Calculated properties

Q: What does r²SCAN give for AlOSc3 (Cmcm)?
A: The plasma energy is 3.3 eV, the root mean square Fermi speed is 0.34 ×10⁶ m/s, the coupling weighted logarithmic mean phonon energy is 24 meV, the coupling weighted root mean square phonon energy is 28 meV, the lambda times mean square phonon energy is 250 meV² and the phonon energy below which half of lambda lies is 25 meV.

Q: What does r2SCAN+rVV10 give for SnSrTe2 (R-3m)?
A: The highest phonon frequency is 160 cm-1, the highest longitudinal phonon frequency at gamma is 160 cm-1, the mean phonon frequency is 86 cm-1, the Debye temperature of the mean phonon frequency is 165 K, the widest phonon gap is 0 cm-1 and the zero point energy is 16.0 meV/atom.

Task: estimate the r2SCAN+SOC result for holes in the valence band of GaLaO6Te (P-31c).
Answer: Seebeck coefficient at 600 K (doping 1e+18 per cm³) 830 μV/K, Seebeck coefficient at 600 K (doping 1e+19 per cm³) 632 μV/K, Seebeck coefficient at 600 K (doping 1e+20 per cm³) 434 μV/K and Seebeck coefficient at 600 K (doping 1e+21 per cm³) 237 μV/K

Task: estimate the HSE06+SOC result for holes in the valence band of ordered Ba0.5Sr0.5O2 (C2/m).
Answer: Seebeck coefficient at 300 K (doping 1e+18 per cm³) 711 μV/K, Seebeck coefficient at 300 K (doping 1e+19 per cm³) 512 μV/K, Seebeck coefficient at 300 K (doping 1e+20 per cm³) 314 μV/K and Seebeck coefficient at 300 K (doping 1e+21 per cm³) 124 μV/K

Q: What does r²SCAN give for AgAlS4Zn2 (I-42m)?
A: The mean phonon frequency (Ag) is 77 cm-1, the mean phonon frequency (Zn) is 142 cm-1, the mean phonon frequency (Al) is 334 cm-1 and the mean phonon frequency (S) is 270 cm-1.

Q: What does r2SCAN+U give for CrMg2O8V3 (R-3)?
A: The rms displacement along one axis at 298 K (Mg) is 0.070 Å, the rms displacement along one axis at 298 K (Cr) is 0.059 Å, the rms displacement along one axis at 298 K (V) is 0.062 Å and the rms displacement along one axis at 298 K (O) is 0.070 Å.

Q: What does r2SCAN+SOC give for holes in the valence band of calcite-type indium borate?
A: The highest power factor over relaxation time (300 K) is 40 ×10¹⁰ W/(m K² s), the highest power factor over relaxation time (600 K) is 67 ×10¹⁰ W/(m K² s) and the highest power factor over relaxation time (900 K) is 79 ×10¹⁰ W/(m K² s).

Task: estimate the r²SCAN result for the Cu 2p photoelectron line of copper zinc silicon sulfide (Pc) (reference: copper, in space group 225).
Answer: binding energy from the valence band top 932.26 eV, binding energy shift -0.44 eV, initial state part of the shift -1.58 eV and screening part of the shift 1.15 eV

Task: estimate the r²SCAN result for melilite-type Be2GeO7Sm2.
Answer: vibrational free energy (50 K) 81 meV/atom, vibrational free energy (100 K) 80 meV/atom, vibrational free energy (200 K) 73 meV/atom, vibrational free energy (298 K) 59 meV/atom, vibrational free energy (600 K) -16 meV/atom and vibrational free energy (1000 K) -168 meV/atom

Task: estimate the r²SCAN result for rubidium tetraperoxoniobate (I-42m).
Answer: mean on site force constant (Rb) 41 N/m, mean on site force constant (Nb) 684 N/m and mean on site force constant (O) 216 N/m

Task: estimate the r²SCAN result for ZrTa(PO4)3 (R3c).
Answer: mean phonon frequency (Zr) 242 cm-1, mean phonon frequency (Ta) 187 cm-1, mean phonon frequency (P) 659 cm-1 and mean phonon frequency (O) 509 cm-1

Q: What does r2SCAN+SOC give for electrons in orthorhombic ZnSb (Pbca) (remark: The undoped crystal's own electrons and holes change the coefficient by 10 μV/K or more up to 10¹⁹ per cm³ at 600 K and up to 10¹⁹ at 900 K, and the second set's often at heavier doping and lower temperature too. Those values hang on the gap, and on giving electrons and holes the same relaxation time. r2SCAN usually makes a gap too narrow. HSE06 gives these bands a gap of 0.57 eV)?
A: The highest power factor over relaxation time (with a coefficient of at least 100 microvolt per K, 300 K) is 15 ×10¹⁰ W/(m K² s) and the highest power factor over relaxation time (with a coefficient of at least 100 microvolt per K, 600 K) is 50 ×10¹⁰ W/(m K² s).